Simulation summary

| Crystal | Space group | Case | Method | Result | experimental value |
|---|---|---|---|---|---|
| HfSSe | P3m1 | neutral vacancy on the S sublattice, under +1.5% of biaxial strain in the (0001) plane, 27-atom cell | PBE+D3(BJ) | calculated widest gap near the Fermi level 0.989 eV; calculated gap between filled and empty levels 0.000 eV | - |
| HfO2 | P42/nmc | (100) surface, 9.0 Å film | WC | calculated band gap 3.19 eV | HfO2 (phase not stated): band gap = 5.6 eV (approximate, gate dielectric) |
| ordered Ga0.5Al0.5N | P3m1 | neutral H interstitial, 36-atom cell, from the pure elements | PBEsol | formation energy 3.07 eV | - |
| fluorite-type Al2Cu | - | (111) facet, 13.2 Å film | WC | density of states within about 0.2 eV of the Fermi level 0.401 states/eV per atom | - |